Simulation summary

polar orthorhombic (Pca21) Hf0.5Zr0.5O2 with La on 3.12% of the cation sites and H on 1.56% of the anion sites, stress-free, one quasi-random Zr16Hf15LaO63H cell, uniform polarization reversal with the polar and spacer layers swapping roles | r²SCAN+rVV10 (remark: this method missed its lab check; another path to the same state is lower; real films switch at far lower fields) | intrinsic E_c from the steepest slope of the path (forward) 16.0 MV/cm | intrinsic E_c from the steepest slope of the path (backward) 14.0 MV/cm
Si (space group Fd-3m), Be on Si's site at the 90° Shockley partial, Burgers vector 1/6⟨112⟩, line along ⟨110⟩, glide plane (111), core structure: glide set, with the single-period reconstruction, one defect per 15.4 Å of line | dielectric-dependent r²SCAN hybrid on r²SCAN geometries (remark: the same calculation in r2SCAN missed its lab check; the clean core has a lower form, which was corrected for) | defect–dislocation binding energy at midgap E_F, q = 0 at the core and q = -2 in the bulk, positive for attraction 0.74 eV
gas-phase proton-transfer reaction In(OH)2Cl + H2O → In(OH)3 + HCl | collision-limit rate theory on ωB97M-V//ωB97X-D3(BJ) (remark: this method missed its lab check on rates; no saddle was found, and the real rate may be far lower) | log10 per-collision reaction probability (upper bound, 100 °C, high-pressure limit) -12.2 | log10 per-collision reaction probability (upper bound, 200 °C, high-pressure limit) -9.7 | log10 per-collision reaction probability (upper bound, 300 °C, high-pressure limit) -8.1 | log10 per-collision reaction probability (upper bound, 400 °C, high-pressure limit) -6.9
surface reaction RhH(CO)4_ads → Rh(CO)4_ads + H_ads on Rh(111) with 6.0 × 10¹⁴ cm⁻² of preadsorbed NH, cell cross-section 1.01 nm^2 | harmonic transition-state theory on optB88-vdW//rev-vdW-DF2 (remark: the same calculation in rev-vdW-DF2 missed its lab check on clean surfaces' barriers; the layer rearranges into a higher form than its reference, and a lower one may exist; may be too fast, as any rise to the separated fragments isn't counted) | log10(s_r) at 300 °C, with s_r the reactive sticking coefficient without blocking by the layer 0.0
Ca-doped Sr5Ti4O13 (Ruddlesden-Popper phase, 2 Sr replaced per 2 formula units), lowest arrangement found, stress-free, space group Cc, the ideal Ruddlesden-Popper cell's axes a ≤ b | DFT-LDA (remark: the same calculation in r2SCAN+rVV10 missed its lab check; the cell is polar, so this may be a frozen ferroelectric's response) | soft-mode wavenumber along a 77 cm⁻¹ | frequency of the soft mode polarized along b 77 cm⁻¹ | soft-mode frequency ω_s in the c direction 178 cm⁻¹ | soft-mode fraction of the ionic dielectric constant along a 0.11 | soft-mode fraction of the ionic dielectric constant along b 0.11 | relative weight of the soft mode in the phonon part of the permittivity (E ∥ c) 0.12
ZnF2(110) plus one ZnF2 unit, reaction Zn* + 2 F* + 2 H(Me2amd)(g) → Zn(Me2amd)2(g) + 2 HF(g) (Me2amd = N,N'-dimethylacetamidinate) at the added Zn atom (originally bonded to 5 F), 1.65 nm^2 surface supercell | ωB97M-V//r²SCAN+rVV10 (remark: r2SCAN+rVV10 missed its lab check on which materials etch) | overall reaction energy per atom removed 2.37 eV
C-type Y2O3, Si_{Y}, charge +2, C1 but nearly C2 symmetry, local vibrational mode: the 2nd highest of 4 | RPBE at r²SCAN's lattice (remark: its lab check passed, but had no case like this) | harmonic frequency ω 759 cm⁻¹
MgO (space group Fm-3m), Ti on Mg's site next to a vacancy of Mg, charge 0 | r²SCAN | average Bader charge of 2 O atoms 1.5 Å from the defect center -1.42 e | average Bader charge of 2 O atoms 2.5 Å from the defect center -1.54 e | average Bader charge of 2 O atoms 2.6 Å from the defect center -1.64 e | average Bader charge of 2 O atoms 3.3 Å from the defect center -1.58 e | average Bader charge of 2 O atoms 3.4 Å from the defect center -1.64 e | average Bader charge of 4 Mg atoms 3.8 Å from the defect center 1.67 e
the aqueous cleavage of the Ge-Si bond of Ge(OH)2-Si on an edge of a ten-atom cage cut from silicon and capped with H, as on a (100) face, with Si elsewhere (a cluster model of SiGe) by F⁻, 3 further explicit waters, etchant at 1 mol/L, associative path | LC-ωPBE-D3(BJ)/SMD//B3LYP-D4 (remark: this method missed its lab check) | ΔG(separated reactants → reactant complex) at 25 °C 23.4 kJ/mol | free energy of the Ge–F bond-forming transition state TS1 relative to the isolated reactants at 25 °C 54.3 kJ/mol | Gibbs energy change from the separated reactants to the first intermediate (adduct) at 25 °C 40.9 kJ/mol | ΔG(separated reactants → Int2) at 25 °C, with the bond cleaved and a new substituent on the central atom 120.0 kJ/mol | free energy of the H-transfer transition state TS3 relative to the isolated reactants at 25 °C 136.7 kJ/mol | ΔG_PC relative to isolated reactants (T = 25 °C) 59.5 kJ/mol
reaction of H3O⁺(aq) with the SiO2 model cluster Si(OH)2F-OSi(OH)3 that hydrolyzes the Si–O bond, etchant 1 mol dm⁻³, 1 additional explicit solvent water, associative mechanism | ωB97M-V/SMD//B3LYP-D4 (remark: this method missed its lab check; no saddle was found, so a constrained structure stands in for it; with so few waters the separated reactants lie too high, so the etchant seems too reactive) | E_el(TS4, Si–O cleavage) − E_el(separated reactants) 21.4 kJ/mol
AlN(10-10) slab with each top Al terminated by a single OH and each top N by a single H, surface O atom (bonded to H and Al, and to Hf of the adsorbate; donating an H bond to O; 0.1 Å above the adsorbate-free surface's top heavy atom) beside intact adsorbed Hf(NMe2)4, coverage 1.08 × 10¹⁴ cm⁻² | r²SCAN on r²SCAN+rVV10 geometries (remark: the surface is metastable, as it has a lower form; at best metastable, as a reacted form is lower) | atoms-in-molecules (AIM) charge on O in the ground state -1.50 e | QTAIM charge of O in the presence of the core hole, including the hole's charge -0.92 e
the reaction SiH3Cl* → SiH3* + Cl* on Co/Si-terminated CoSi(100) precovered with 1.9 (EtCp) per nm², 1.56 nm² cell | harmonic transition-state theory on RPBE//rev-vdW-DF2 | log₁₀(k_−1/s⁻¹), reverse step, per site with θ = 1 for each reacting adsorbate, T = 300 °C 6.2 | log10(s_r) at 300 °C, with s_r the reactive sticking coefficient without blocking by the layer -3.3